Simulation summary

1. Ba₂LaRuO₆ [P1̄, triclinic]: LDA (remark: not the ground state) magnetization M 0.29 Bohr magnetons per atom
2. MgCd2ZnSO3 [Pm]: TPSS (remark: doubtful: it includes the strain energy of another functional's geometry) E_f -1.36 eV per atom
3. ordered Mg₀.₂₅Zn₀.₇₅S [P4̄m2, tetragonal]: r2SCAN lowest Γ-point phonon frequency excluding acoustic modes (imaginary reported as negative) 73.67 cm^-1, lattice thermal conductivity at 300 K, averaged over x, y and z 17.12 W/(m K), in-plane (⊥ c) lattice thermal conductivity at 300 K 18.70 W/(m K), c-axis lattice thermal conductivity at 300 K 13.96 W/(m K), isotropic average of the lattice thermal conductivity tensor at 300 K in the absence of isotopic disorder 17.89 W/(m K)
4. Y₂Sc₂Se₃S [Pm, monoclinic], (001) plane strained biaxially by -2%: r2SCAN density of states N(E) averaged over approximately EF ± 0.2 eV 0.249 states/eV per atom, E(ε) − E(0) 8.095 meV atom⁻¹, mean in-plane normal stress in the tension-positive convention -3.021 GPa
5. CaLa₂AgAl₃Ge₂ [Amm2, orthorhombic]: PBEsol E_f -0.59 eV per atom
6. Cd6S2Se3Te [P3m1]: PBEsol E_f -0.54 eV per atom
7. HfPt2S6 [C2/m]: rVV10 theoretical band gap Eg 0.88 eV
8. CsRbHfCl2I4 [Cm]: PBEsol ⟨ε∞⟩ 3.989, directionally averaged long-wavelength refractive index 1.997
9. SrMg₃Ag₂ [P6/mmm, hexagonal]: PET-OMat-S (machine-learned potential) GH 17.67 GPa, Young's modulus (Voigt–Reuss–Hill average) 46.07 GPa, elastic stiffness c11 54.97 GPa, elastic stiffness c12 25.59 GPa, elastic stiffness c13 30.88 GPa, elastic stiffness c33 72.49 GPa
10. Na2Li2HfO4 [C2/m]: TASK (remark: doubtful) electron band mass 1.19 m₀
11. ScInN2 [C2/m]: PBEsol (remark: without LO-TO splitting) highest phonon wavenumber at q = 0 (without LO–TO splitting) 584 cm^-1
12. alpha-germanium(II) telluride [R3m, rhombohedral]: optB88-vdW (remark: doubtful: it includes the strain energy of another functional's geometry) E_f -0.14 eV per atom; vs expt.: formation enthalpy -33.5 kJ/mol, or -0.174 eV/atom